DFT results

Au2TlSb [#123] was studied in optB88-vdW, where its average DOS within approximately ±0.2 eV of the Fermi level equals 0.444 states/eV per atom and its mean Fermi speed equals 9.468 10⁵ m/s.
LaYFe2CSi2 [Cm] (+2.4% uniaxial strain along [010], other dimensions held) was studied in HSE03, where its average DOS within approximately ±0.2 eV of the Fermi level equals 0.318 states/eV per atom, its strain energy equals 7.810 meV/atom and its applied uniaxial stress (σ > 0 for tension) equals 6.255 GPa.
Within GAM, ordered ScAs0.5Sb0.5 [#166] is found to have an average DOS within approximately ±0.2 eV of the Fermi level of 0.251 states/eV per atom and a mean Fermi speed of 6.195 10⁵ m/s.
GaTi3 [#139] (+3% biaxial strain in the (001) plane) was studied in LAK, where its average DOS within approximately ±0.2 eV of the Fermi level equals 0.816 states/eV per atom and its mean Fermi speed equals 2.534 10⁵ m/s.
Within BLYP, Cu4PtRh3 [#10] (at 4 GPa) is found to have an average DOS within approximately ±0.2 eV of the Fermi level of 0.852 states/eV per atom.
Within DFT-r2SCAN, Pt7Co2 [#162] is found to have an average DOS within approximately ±0.2 eV of the Fermi level of 0.815 states/eV per atom, a near-EF spin polarization of -36.25 % and a maximum spin magnetic moment on a single atom of 2.275 μB.
Within BEEF-vdW, 6R-TaSe2 [#160] is found to have an average DOS within approximately ±0.2 eV of the Fermi level of 0.632 states/eV per atom.
Within mBEEF, PbFeBa2S6 [#123] is found to have an average DOS within approximately ±0.2 eV of the Fermi level of 0.501 states/eV per atom, a near-EF spin polarization of -28.56 % and a maximum spin magnetic moment on a single atom of 3.050 μB.
Fe2Pt2Ni3 [Cmmm] (+1% uniaxial strain along [100], other dimensions held) was studied in DFT-PBEsol, where its average DOS within approximately ±0.2 eV of the Fermi level equals 1.133 states/eV per atom, its near-EF spin polarization equals -55.40 %, its maximum spin magnetic moment on a single atom equals 2.645 μB, its strain energy equals 0.880 meV/atom and its applied uniaxial stress (σ > 0 for tension) equals 3.330 GPa.
Co4NbSc [#216] was studied in WC, where its average DOS within approximately ±0.2 eV of the Fermi level equals 1.303 states/eV per atom.
Within DFT (LDA), Co4Al3Si [R3] (+1.8% shear strain between [1-100] and [0001]) is found to have an average DOS within approximately ±0.2 eV of the Fermi level of 0.823 states/eV per atom.
Within DFT-HSE06, FeV3N [#63] is found to have an average DOS within approximately ±0.2 eV of the Fermi level of 0.588 states/eV per atom.